{"formula": "Co2TiB4", "sg": "Immm, orthorhombic", "case": "(001) face", "xc": "r2SCAN meta-GGA", "meta-GGA (r2SCAN) adsorption energy for *O [eV]": -0.271}
{"formula": "CuGe2As3", "sg": "Cc, monoclinic", "xc": "r2SCAN meta-GGA", "remark": "+0.56 eV on another face", "meta-GGA (r2SCAN) adsorption energy for *O [eV]": 0.808}